formula, space group, system, theory, remark, γ_surf [J m⁻²], lab value
Rh2O3(II)-type Al2O3, -, (0 0 1) facet, r2SCAN meta-GGA, -, 1.96, Al2O3 (phase not stated): mean surface energy 0.905 J/m² (polycrystal)
Li2Mg3Si2, R-3m, (01-15) surface, r2SCAN meta-GGA, -, 0.80, -
Tl2ThTe3, C2/m, (0 0 1) facet, r2SCAN+rVV10, may be polar, 0.62, -
Mn3Al10, P6_3/mmc, (0001) facet, r2SCAN meta-GGA, -, 1.41, -
TiFePt2, P4/mmm, (1 1 1) facet, r2SCAN meta-GGA, -, 2.01, -
Mn2Fe7, P-3m1, (01-11) facet, r2SCAN meta-GGA, -, 2.08, -
Ni4Pt5, C2/m, (1 1 -3) facet, r2SCAN meta-GGA, -, 1.70, -
TiSb12O20, I23, (2 1 1) facet, r2SCAN meta-GGA, -, 0.26, -
NbMo5, Cmmm, (1 3 1) facet, r2SCAN meta-GGA, -, 2.96, -
Zr5Sn4, P6_3/mcm, (10-12) facet, r2SCAN meta-GGA, -, 1.47, -
LaMg2Ni9, R-3m, (11-23) facet, r2SCAN meta-GGA, -, 1.85, -
chalcopyrite CdGeAs2, I-42d, (211) surface, r2SCAN+rVV10, -, 0.78, -
TiPt8, I4/mmm, (110) surface, r2SCAN meta-GGA, -, 1.90, -
P2Cl4, P21/c, (10-2) surface, r2SCAN+rVV10, -, 0.11, -
Sc4SiN3, P6_3/mmc, (20-21) facet, r2SCAN meta-GGA, -, 1.85, -
Ca2ZrO4, Pbam, (101) surface, r2SCAN meta-GGA, -, 1.21, -
Hf2Pt3Cu, P4mm, (0 0 1) facet, r2SCAN meta-GGA, -, 1.94, -
Fe13Rh3, P4/mmm, (1 1 1) facet, r2SCAN meta-GGA, -, 2.65, -
Ba3Nb5O15, P4/mbm, (111) surface, r2SCAN meta-GGA, -, 1.06, -
WCoB, Pnma, "(0 1 3) facet, spin-paired calculation", r2SCAN meta-GGA, -, 3.72, -
Ti3InO, Cmcm, (1 3 0) facet, r2SCAN meta-GGA, -, 1.57, -
BiCrTeO6, P-31c, (0001) facet, r2SCAN meta-GGA, -, 0.78, -
Si3Te2Se, P-3m1, (10-13) facet, r2SCAN+rVV10, -, 0.37, -
SbAs3Te6, P21/m, (10-1) surface, r2SCAN+rVV10, -, 0.27, -
Al2TeSe2, I4_1md, (1 1 4) facet, r2SCAN meta-GGA, may be polar, 0.58, -
Fe3NiSi, R3m, (0001) facet, r2SCAN meta-GGA, -, 2.37, -
CaW3O9, P2_1/m, (0 0 1) facet, r2SCAN meta-GGA, -, 1.15, -
Hf6InN, R-3, (3-2-12) facet, r2SCAN meta-GGA, -, 1.79, -
Pt2HfSi, Cmcm, (1 3 2) facet, r2SCAN meta-GGA, -, 1.94, -
ordered Sr0.5Ca0.5S, P4/mmm, (0 0 1) facet, r2SCAN meta-GGA, -, 0.47, -
FeTa4S8, P63/mmc, (0001) surface, r2SCAN meta-GGA, -, 0.48, -
MgAs2O6, P-31m, (0001) facet, r2SCAN meta-GGA, -, 1.07, -